PBEsol gives Ba4SbAs (P4/mmm) (on the lattice of Sr4SbAs) a ρ0 × λ (∥ c) of 37.11 10⁻¹⁶ Ω m². r2SCAN gives SrZn2Ge2 (C2/m) a volume per atom of 20.2 Å^3/atom. PBEsol gives CdPbSSe (P-6m2) an E_form of -0.49 eV/atom. r2SCAN gives In5Cu (P-3m1) a D(E) averaged from about 0.2 eV below to about 0.2 eV above EF of 0.416 states/eV per atom, a Drude plasma energy ħω_p averaged over directions of 9.424 eV, a free-carrier plasma energy in the ab plane of 9.427 eV, a free-carrier plasma energy in the c direction of 9.419 eV, a product of resistivity and electron mean free path, averaged over directions of 7.995 10⁻¹⁶ Ω m² and a product of resistivity and electron mean free path in the ab plane of 8.073 10⁻¹⁶ Ω m². PBEsol gives MgTaN2 (R-3m) a minimum optical phonon frequency ω_min at the Γ point (imaginary modes negative) of 212.2 cm-1. TASK predicts that BaSr2CaTe4 (Cmmm) has a calculated band gap of 2.92 eV. HSE06 predicts that LaCu4Pd (F-43m) (in the unit cell of LaPt4Pd) has a D(E) averaged from about 0.2 eV below to about 0.2 eV above EF of 0.643 states/eV per atom. r²SCAN+D3(BJ) gives NbVS5 (P21/m) an average distance between each V atom and its closest neighbour of 2.049 Å and an average distance between each Nb atom and its closest neighbour of 2.151 Å. PET-OMAD-S (machine-learned potential) gives Ca2SbBr (R-3m) an elastic constant C44 of 18.04 GPa, a VRH Poisson's ratio of 0.246, a vL (polycrystal) of 3.593 km/s, a transverse sound velocity vt of the polycrystalline aggregate of 2.084 km/s and an elastic Debye temperature θD of 220.2 K. HSE06 gives CrNiP (P-62m) a calculated band gap of 0.00 eV. HSE06 gives LaTaNbRu3 (I4/mmm) a volume per atom of 17.8 Å^3/atom. HSE06 predicts that MgHgZn3Se5 (R3m) (on the lattice of MgHgZn3S5) has a calculated band gap of 1.71 eV.